Simulation summary

bare tungsten(110), reaction Ta(NMe2)5 → Ta(NMe2)4* + NMe2* (Ta(NMe2)5 = pentakis(dimethylamido)tantalum) at a full inhibitor layer of butanethiol (bound by BuSH → C4H9S* + ½ H2; 6.1 per nm²), less one molecule per cell,, 10 Pa gas pressure, 1.48 nm² cell
functional: transition-state theory on rev-vdW-DF2//r²SCAN+rVV10
remark: not checked against measurements; from a constrained structure, not a true saddle; the inhibitors move aside, over an unknown barrier; the reference layer relaxed to a lower form; with estimated vibrations
Arrhenius E$_a$ of the reaction from the adsorbed state at 250 °C: 8.02 eV
log10(k/s⁻¹) from the adsorbed state at 250 °C: -67.7
log10 of the fraction of impinging molecules that react at 250 °C: -82.8

methylated amorphous SiO2 (a model of SiOCH), with 2.8 Si-CH3 and 1.4 OH per nm², carrying the product of O-H* + Mo(C6H6)2 → O-Mo(C6H6)(C6H6·H)*, reaction Mo(C6H6)(C6H6·H)* + H2 → Mo(C6H6·H)(H2)* + C6H6 (with the co-reactant's H-H bond parted), 10 Pa gas pressure, 1.45 nm² cell
functional: transition-state theory on rev-vdW-DF2//r²SCAN+rVV10
remark: not checked against measurements; a lower path may exist; one patch of a glass that a learned potential made; the slab may have a lower form
Arrhenius E$_a$ of the reaction from the adsorbed state at 250 °C: 0.80 eV
log10(k/s⁻¹) from the adsorbed state at 250 °C: 3.5
log10 of the fraction of impinging molecules that react at 250 °C: -9.3

native oxide of molybdenum, modeled as amorphous MoO$_3$ with 4.1 OH per nm², reaction O-H* + MoO2Cl2 → O-MoO2Cl* + HCl at a full inhibitor layer of bis(dimethylamino)dimethylsilane (bound by SiMe2(NMe2)2 + H* → SiC4H12N* + C2H7N; 2.0 per nm²), less one molecule per cell,, 10 Pa gas pressure, 1.46 nm² cell
functional: transition-state theory on HSE06-D3(BJ)//r²SCAN+rVV10
remark: not checked against measurements; one patch of a glass that a learned potential made; with estimated vibrations
Arrhenius E$_a$ of the reaction from the adsorbed state at 400 °C: 0.49 eV
log10(k/s⁻¹) from the adsorbed state at 400 °C: 8.4
log10 of the backward rate constant (s⁻¹) at 400 °C: 9.0
log10 of the fraction of impinging molecules that react at 400 °C: -2.9

clean TiN(100), reaction [C2H5S]* + Ru(tmm)(CO)3 → [C2H5S]Ru(tmm)(CO)2* + CO (Ru(tmm)(CO)3 = tricarbonyl(trimethylenemethane)ruthenium) at a full inhibitor layer of diethyl sulfide (bound by Et2S → C2H5S* + C2H5*; 2.2 per nm²), 10 Pa gas pressure, 1.78 nm² cell
functional: transition-state theory on rev-vdW-DF2//r²SCAN+rVV10
remark: not checked against measurements; a higher saddle may lie on the way; an unconfirmed saddle; its electronic state is in doubt; with estimated vibrations
Arrhenius E$_a$ of the reaction from the adsorbed state at 250 °C: 1.84 eV
log10(k/s⁻¹) from the adsorbed state at 250 °C: -4.7

amorphous HfO$_2$ with 6.7 OH/nm², reaction O-H* + SiMe2(nOct)(NMe2) → O-SiMe2(nOct)* + HNMe2 (SiMe2(nOct)(NMe2) = (dimethylamino)dimethyl(octyl)silane), 10 Pa gas pressure, 2.39 nm² cell
functional: transition-state theory on rev-vdW-DF2//r²SCAN+rVV10
remark: this method missed its lab check on sticking probabilities; a lower path may exist; includes a rearrangement of the surface; one patch of a glass that a learned potential made
Arrhenius E$_a$ of the reaction from the adsorbed state at 250 °C: 1.51 eV
log10(k/s⁻¹) from the adsorbed state at 250 °C: -4.5

bare Ru(0001), reaction C7H18NSi* + H2 → SiMe3(NEt2) + H* at a full inhibitor layer of (diethylamino)trimethylsilane (bound by SiMe3(NEt2) → SiC7H18N* + ½ H2; 1.9 per nm²), 1.57 nm² cell, gas at 10 Pa
functional: transition-state theory on optB88-vdW//r²SCAN+rVV10
remark: r2SCAN+rVV10 missed its lab check on layers' densities and losses; includes a rearrangement of the surface; the adsorbed molecule has a nearly broken bond; the saddle covers only part of the step
Arrhenius E$_a$ of the reaction from the adsorbed state at 250 °C: 0.08 eV
log10(k/s⁻¹) from the adsorbed state at 250 °C: 12.3

a-Si$_3$N$_4$ slab terminated by NH$_2$ (4.3 nm⁻²) and NH (4.3 nm⁻²), reaction N-H* + Ru(EtCp)2 → N-Ru(EtCp)* + EtCpH (Ru(EtCp)2 = bis(ethylcyclopentadienyl)ruthenium) at a full inhibitor layer of phenol (bound by phenol → C6H5O* + H*; 1.7 per nm²), 10 Pa gas pressure, 1.16 nm² cell
functional: transition-state theory on ωB97M-V//r²SCAN+rVV10
remark: not checked against measurements; its edge-sharing tetrahedra may be unusually reactive; one patch of a glass that a learned potential made; the slab has a lower form; with estimated vibrations
Arrhenius E$_a$ of the reaction from the adsorbed state at 250 °C: 3.15 eV
log10(k/s⁻¹) from the adsorbed state at 250 °C: -17.4
log10 of the backward rate constant (s⁻¹) at 250 °C: 6.1
Arrhenius activation energy for product desorption into the gas phase at 250 °C: 0.59 eV
base-10 logarithm of the product desorption rate constant in s⁻¹ at 250 °C: 12.7
log10 of the fraction of impinging molecules that react at 250 °C: -25.1

bare Cu(111), reaction Rh(acac)3 → C15H20O6Rh* + H* (by C-H scission; Rh(acac)3 = tris(acetylacetonato)rhodium), 1.48 nm² cell, gas at 10 Pa
functional: transition-state theory on r²SCAN+rVV10
remark: this method missed its lab check on sticking probabilities; a lower, reacted state exists
Arrhenius E$_a$ of the reaction from the adsorbed state at 250 °C: 0.46 eV
log10 of the attempt frequency for reaction from the adsorbed state in s⁻¹ at 250 °C: 12.2
log10(k/s⁻¹) from the adsorbed state at 250 °C: 7.8
log10 of the backward rate constant (s⁻¹) at 250 °C: 5.6
log10 of the fraction of impinging molecules that react at 250 °C: -2.8

amorphous Al$_2$O$_3$ with no terminating surface groups, reaction [C6H6N]* + Ru(tmm)(CO)3 → [C6H6N]Ru(tmm)(CO)2* + CO (Ru(tmm)(CO)3 = tricarbonyl(trimethylenemethane)ruthenium) at a full inhibitor layer of aniline (bound by aniline → C6H6N* + H*; 2.7 per nm²), 10 Pa gas pressure, 1.11 nm² cell
functional: transition-state theory on ωB97M-V//r²SCAN+rVV10
remark: not checked against measurements; an unconfirmed saddle; one patch of a glass that a learned potential made; with estimated vibrations
Arrhenius E$_a$ of the reaction from the adsorbed state at 250 °C: 2.13 eV
log10(k/s⁻¹) from the adsorbed state at 250 °C: -6.4
log10 of the backward rate constant (s⁻¹) at 250 °C: 4.7
log10 of the fraction of impinging molecules that react at 250 °C: -14.3

Si(100)-(2×1):NH$_2$,H (one pair per dimer, NH$_2$ confined to one side of the dimer row), reaction [C4H9S]* + HfCl4 → Cl* + [C4H9S]HfCl3 at a full inhibitor layer of butanethiol (bound by BuSH + NH2* → C4H9S* + NH3; 3.4 per nm²), 10 Pa gas pressure, 1.18 nm² cell
functional: transition-state theory on ωB97M-V//r²SCAN+rVV10
remark: not checked against measurements; an unconfirmed saddle; with estimated vibrations
Arrhenius E$_a$ of the reaction from the adsorbed state at 250 °C: 1.44 eV
log10(k/s⁻¹) from the adsorbed state at 250 °C: -0.8
log10 of the backward rate constant (s⁻¹) at 250 °C: 6.8
log10 of the fraction of impinging molecules that react at 250 °C: -8.7

hydroxylated hexagonal La2O3(0001), with 10.0 OH per nm², reaction Ru(tmm)(CO)3 → RuC7H6O3* (in which the surface's O-H bond parts; Ru(tmm)(CO)3 = tricarbonyl(trimethylenemethane)ruthenium) at a full inhibitor layer of butanethiol (bound by BuSH + OH* → C4H9S* + H2O; 5.8 per nm²), 1.20 nm² cell, gas at 10 Pa
functional: transition-state theory on rev-vdW-DF2//r²SCAN+rVV10
remark: not checked against measurements; from a constrained structure, not a true saddle; the slab has a lower form; the surface has many forms, and lower ones may exist; with estimated vibrations
Arrhenius E$_a$ of the reaction from the adsorbed state at 250 °C: 5.91 eV
log10(k/s⁻¹) from the adsorbed state at 250 °C: -44.7
log10 of the fraction of impinging molecules that react at 250 °C: -60.7

native copper oxide modeled as Cu$_2$O(100) with 5.6 bridging OH nm⁻², reaction Ru(EtCp)2 → C14H17Ru* + H* (by C-H scission, and then H2O leaves to the gas; Ru(EtCp)2 = bis(ethylcyclopentadienyl)ruthenium) at a full inhibitor layer of 3-hexyne (bound by hexyne + H* → C6H11*; 2.8 per nm²), less one molecule per cell,, 10 Pa gas pressure, 1.43 nm² cell
functional: transition-state theory on rev-vdW-DF2//r²SCAN+rVV10
remark: not checked against measurements; with estimated vibrations
Arrhenius E$_a$ of the reaction from the adsorbed state at 250 °C: 1.41 eV
log10(k/s⁻¹) from the adsorbed state at 250 °C: -0.2
log10 of the backward rate constant (s⁻¹) at 250 °C: 12.5
log10 of the fraction of impinging molecules that react at 250 °C: -10.5

hydroxylated monoclinic ZrO$_2$($\bar{1}$11) with 4.5 bridging OH nm⁻², reaction [C2H5O]* + Ru(tmm)(CO)3 → [C2H5O]Ru(tmm)(CO)2* + CO (Ru(tmm)(CO)3 = tricarbonyl(trimethylenemethane)ruthenium) at a full inhibitor layer of ethanol (bound by EtOH + OH* → C2H5O* + H2O; 4.5 per nm²), 10 Pa gas pressure, 1.33 nm² cell
functional: transition-state theory on r²SCAN+rVV10
remark: not checked against measurements; an unconfirmed saddle; with estimated vibrations
Arrhenius E$_a$ of the reaction from the adsorbed state at 250 °C: 2.35 eV
log10(k/s⁻¹) from the adsorbed state at 250 °C: -9.5
log10 of the backward rate constant (s⁻¹) at 250 °C: 9.1
log10 of the fraction of impinging molecules that react at 250 °C: -22.5

disordered RuO2 layer on Ru(0001), with 3.8 OH per nm² (a model of ruthenium's native oxide), reaction Ru(EtCp)2 → C14H17Ru* + H* (by C-H scission; Ru(EtCp)2 = bis(ethylcyclopentadienyl)ruthenium) at a full inhibitor layer of butanethiol (bound by BuSH + OH* → C4H9S* + H2O; 3.8 per nm²), less one molecule per cell,, 1.57 nm² cell, gas at 10 Pa
functional: transition-state theory on optB88-vdW//r²SCAN+rVV10
remark: not checked against measurements; an unconfirmed saddle; its electronic state is in doubt; one patch of a glass that a learned potential made; the reference layer relaxed to a lower form; with estimated vibrations
Arrhenius E$_a$ of the reaction from the adsorbed state at 250 °C: 2.07 eV
log10(k/s⁻¹) from the adsorbed state at 250 °C: -6.4
log10 of the forward rate per site in s⁻¹ at 250 °C, ignoring the reverse reaction: -11.0